According to r²SCAN+rVV10, BuSH adsorbed on Si(100)-(2×1), with one Cl on each dimer atom (0.85 intact molecules per nm²) has a shortest nonbonded distance from H of the adsorbed species to Cl of the substrate surface of 2.87 Å.